Computed values

At the DFT (PBEsol) level, the barium titanium tin oxide Ba2TiSnO6 (space group P4/mmm, No. 123) (-1.5% biaxial strain in (001), no Poisson relaxation) shows a theoretical E_gap of 1.88 eV.